r²SCAN+rVV10 run on SrSbS₃ (No. 12) finished: Bader partial charge averaged over Sr sites = 1.58 e, Bader partial charge averaged over Sb sites = 1.24 e, Bader partial charge averaged over S sites = -0.94 e
r²SCAN+rVV10 run on CsSnI4 (Cmcm) finished: mean atomic volume = 45 Å3/atom
DFT-r2SCAN run on Mg2FeRh4Sn (P4/mmm) finished: stiffness coefficient c11 = 297 GPa, stiffness coefficient c12 = 92.0 GPa, stiffness coefficient c13 = 118 GPa, stiffness coefficient c33 = 277 GPa, stiffness coefficient c44 = 104 GPa, stiffness coefficient c66 = 77.0 GPa
r²SCAN+rVV10 run on AgTeSeBr (No. 14) finished: Bader partial charge averaged over Ag sites = 0.36 e, Bader partial charge averaged over Te sites = 0.50 e, Bader partial charge averaged over Se sites = -0.33 e, Bader partial charge averaged over Br sites = -0.53 e
DFT-r2SCAN run on ZnTi(SO₄)₃ (No. 161) finished: oxygen 2p occupation number per atom = 4.9, DOS-weighted average of E − E_VBM over occupied O 2p states = -3.07 eV
r²SCAN+rVV10 shifted to the HSE06 gap run on C₁₈H₂₀N₂O₆S₂ (No. 5) finished: n_∞ = 1.71, high-frequency dielectric constant = 2.93, 589 nm refractive index = 1.74, birefringence Δn at long wavelengths = 0.154, 589 nm birefringence = 0.171, Abbe number = 38
DFT-r2SCAN run on Sc₂Mg₃Al₂ (No. 65) finished: density of states at the Fermi energy = 0.47 per eV per atom
DFT-r2SCAN run on HfSn(PO₄)₂ (No. 12) finished: stiffness coefficient c46 = 15.9 GPa